Calculated properties

| crystal | symmetry | theory | net spin moment [Bohr magnetons per atom] |
|---|---|---|---|
| Fe6CoRh | Cmmm | r2SCAN meta-GGA | 2.42 |
| CuIn2S4 | I-4, tetragonal | r2SCAN meta-GGA | 0.12 |